Simulation summary

According to r2SCAN+rVV10, GaSe monolayer, free-standing, with one top-side Se point vacancy and one Sn atom (relaxed adsorption configuration, approached from below) (remark: this method missed its lab check) has a signed height from the midplane of the layer, positive above of -4.44 Å. At the r2SCAN+rVV10 level, single Au atom on free-standing monolayer 1H-MoS$_2$ with one S of the top layer substituted by O (relaxed adsorption configuration, approached from below) (remark: this method missed its lab check) shows a signed height from the midplane of the layer, positive above of -3.83 Å. At the r2SCAN+rVV10 level, single W atom on free-standing monolayer 1H-MoS$_2$ with one S of the top layer substituted by O (at the preferred binding site) (remark: the atom pulls one of the sheet's from its place; a lower state that displaces an atom of the sheet isn't counted) shows a signed height from the midplane of the layer, positive above of -1.56 Å, a W Bader charge of 1.14 e, a Hirshfeld magnetic moment of W of 0.00 Bohr magnetons, a total magnetization of 0 Bohr magnetons, a minimum W–Mo distance of 2.23 Å and a minimum W–S distance of 2.27 Å. According to rev-vdW-DF2, single Pt atom on free-standing monolayer 1H-TaS$_2$ with one S of the top layer substituted by O (relaxed adsorption configuration, approached from below) (remark: the same calculation in r2SCAN+rVV10 missed its lab check) has a signed height from the midplane of the layer, positive above of -1.61 Å. According to r2SCAN+rVV10, single Fe atom on free-standing monolayer 1H-MoTe$_2$ with one Te of the top layer substituted by O (adatom arriving from the upper side, at its relaxed position) (remark: this method missed its lab check) has a signed height from the midplane of the layer, positive above of 2.64 Å. At the r2SCAN+rVV10 level, one Ag atom on free-standing monolayer 1T-TiS2 with one S vacancy in the upper face (where it lands from above) (remark: this method missed its lab check) shows a signed height from the midplane of the layer, positive above of 1.72 Å. At the r2SCAN+rVV10 level, isolated Ir atom on defective free-standing ML 1T-TiS$_2$ (one V_S, upper S sublayer) (at the saddle point for penetration through the sheet) shows a signed height from the midplane of the layer, positive above of 0.71 Å, an Ir Bader charge of -0.09 e, a Hirshfeld magnetic moment of Ir of 0.09 Bohr magnetons, a total magnetization of 2.99 Bohr magnetons, a minimum Ir–S distance of 2.29 Å and a minimum Ir–Ti distance of 2.44 Å. At the r2SCAN+rVV10 level, isolated Pd atom on defective free-standing ML 1T-TiS$_2$ (one V_S, upper S sublayer) (at the saddle point for penetration through the sheet) shows a signed height from the midplane of the layer, positive above of -0.15 Å, a Pd Bader charge of -0.15 e, a Hirshfeld magnetic moment of Pd of 0.01 Bohr magnetons, a total magnetization of 1.99 Bohr magnetons, a minimum Pd–S distance of 2.39 Å and a minimum Pd–Ti distance of 2.45 Å.